the C2 O4 Sn1 (20-3) surface (C2/c) (top layer O, then C, from the bulk band edges) was studied in HSE, where its IP equals 7.19 eV. Within r²SCAN+rVV10 with HSE06 band edges, As1 Cd2 Cl2 (P21/c) is found to have a p-type Fermi-level pinning energy relative to the valence band maximum of 0.16 eV. Within r²SCAN+rVV10, a self-trapped hole in Al1 Mg1 Se4 Y1 (Imma) (remark: no self-trapped carrier was found) is found to have a stabilisation energy of the self-trapped state of 0.00 eV. the Eu1 Nb1 O3 (101) surface (Imma) (top layer Eu2O2, then O and, on the other side, top layer O, then Nb2O2) was studied in r²SCAN, where its average surface energy equals 1.29 J m⁻² and its mean tensile surface stress averaged over in-plane directions equals 0.9 N/m.